Computed values

| Formula | Space group | System | Functional | Theoretical band gap [eV] | measured |
|---|---|---|---|---|---|
| 19H-CSi | No. 156 | (10-10) plane strained biaxially by -0.5% | HSE06@PBE | 2.88 | unstrained CSi (4H, P63mc): band gap = 3.3 eV |